Computed values

tetragonal InPt5Te in No. 123 was studied in DFT-r2SCAN, where its Re(ε) at 633 nm equals -9.2 and its ε2 at 633 nm equals 31.
monoclinic Am4Cu4K2S9 in No. 12 was studied in DFT-r2SCAN, where its Cu-3d N(EF) per eV per Cu atom equals 0.18, its Am-6d N(EF) per eV per Am atom equals 0.061, its Am-5f N(EF) per eV per Am atom equals 1.34 and its S-3p N(EF) per eV per S atom equals 0.23.
Within r2SCAN+rVV10, tetragonal ZnTl2RbBr5 in No. 140 is found to have an in-plane (ab) hole effective mass of 0.91 mₑ and a m*h,∥c of 7.5 mₑ.
trigonal IrLaSbO6 in No. 149 was studied in DFT-HSE06, where its theoretical energy gap equals 1.59 eV.
Within r2SCAN+rVV10, triclinic TcAgCl4 in No. 2 is found to have a formation energy from the elements of -0.89 eV per atom.
IrPd2Zn4 in I4/mmm was studied in DFT-r2SCAN, where its N(EF) with SOC equals 0.27 per eV per atom.
Within DFT-r2SCAN, trigonal CuPt2SrSi2 in No. 164 (remark: metallic, and in good metals electrons carry most of the heat) is found to have a B/G ratio of 3.19, a longitudinal sound velocity vL of 4.17 km s⁻¹, a shear-wave speed cs of 1.96 km s⁻¹, a mean sound speed of 2.21 km s⁻¹, a T_Debye of 250 K and a κph,min of 0.65 W/mK.
V2CoPt6 in Fmmm was studied in DFT-r2SCAN, where its magnitude of the Co quadrupole coupling constant equals 33.6 MHz and its Co NQR frequency ν_NQR (highest line) equals 7.19 MHz.